Compound & Symmetry & System & Theory & Remark & Electron affinity [eV] \\
\hline
ScBr3 & - & sheet & sX-LDA & - & 3.92 \\
Ga6Se5S & - & two-dimensional structure & DFT-PBEsol & doubtful & 3.80 \\
arsenopyrite-type FeAsTe & - & (010) facet, thickness t = 9.1 Å & N12-SX & - & 4.55 \\
monoclinic SrCaO4 & C2/m, No. 12 & (010) facet, thickness t = 7.1 Å & DFT-HSE06 & - & 0.77 \\
monoclinic Cs2SrSn2Se4 & C2/m, No. 12 & (010) facet, thickness t = 6.3 Å & DFT-r2SCAN & doubtful: the cells may differ in a second way, such as a distortion that only some of them made, so their differences needn't come from the stated change & 2.47 \\
orthorhombic ScIn3AlN5 & Imm2, No. 44 & (100) facet, thickness t = 3.4 Å & DFT (LDA) & - & 3.75 \\
MgCu2Se2 & - & thin film exposing the (11-20) face, slab thickness of about 8 Å, indexed in the ordered cell, Se atoms nearest the surface replaced with Te & DFT (LDA) & - & 4.10 \\
tetragonal Ga4AlSb5 & I-4, No. 82 & (100) facet, thickness t = 19.4 Å & TASK & - & 3.66 \\